Ti$_{5}$In$_{11}$ (No. 99) by mBEEF (remark: doubtful: it includes the strain energy of another functional's geometry) => E$_{f}$ -0.18 eV/atom
NiCuAl$_{2}$ (No. 67) by DFT (PBEsol) => E$_{f}$ -0.38 eV/atom
Cu$_{2}$Ni (No. 164) by RPA@PBEsol (remark: doubtful: it includes the strain energy of another functional's geometry) => E$_{f}$ 0.00 eV/atom
NbMo2CrN4 (P3m1) by DFT (LDA) (remark: doubtful: it includes the strain energy of another functional's geometry) => E$_{f}$ -0.96 eV/atom
Zr$_{4}$C (No. 221) by DFT (r2SCAN) => E$_{f}$ -0.32 eV/atom
Co$_{4}$AgAl$_{5}$ (No. 123) by hybrid DFT (HSE06) (remark: doubtful) => E$_{f}$ -0.41 eV/atom
VAl$_{2}$Mo$_{2}$C$_{5}$ (No. 160) by SevenNet-0 (machine-learned potential) => E$_{f}$ 0.05 eV/atom
AuPbBi (No. 216) by MACE-MPA-0 (machine-learned potential) => E$_{f}$ -0.08 eV/atom
β-Fe2PO5 (I41/amd) by DFT (r2SCAN) (remark: not the ground state) => E$_{f}$ -2.02 eV/atom
AuAgGe$_{4}$P$_{4}$ (No. 13) by DFT (PBEsol) => E$_{f}$ 0.12 eV/atom
ZrMo$_{3}$Se$_{2}$Te$_{6}$ (No. 156) by r²SCAN+rVV10 => E$_{f}$ -0.53 eV/atom
InBiSb$_{2}$S$_{3}$Te$_{3}$ (No. 8), Cm atomic arrangement with 67% mixed pairs by vdW-DF3-opt1 (remark: doubtful: it includes the strain energy of another functional's geometry) => E$_{f}$ -0.28 eV/atom
La$_{2}$Pt$_{3}$In$_{3}$ (No. 38) by DFT (PBEsol) => E$_{f}$ -0.69 eV/atom
Ir$_{3}$Rh$_{3}$Pt$_{2}$Al$_{8}$ (No. 42), Fmm2 atomic arrangement with 43% mixed pairs by MS1 (remark: doubtful: it includes the strain energy of another functional's geometry) => E$_{f}$ -1.09 eV/atom
In$_{2}$B$_{2}$N$_{3}$P (No. 160) by rev-vdW-DF2 => E$_{f}$ -0.03 eV/atom
PtNi$_{3}$Ge$_{2}$Si$_{2}$ (No. 6) by DFT (LDA) (remark: doubtful: it includes the strain energy of another functional's geometry) => E$_{f}$ -0.50 eV/atom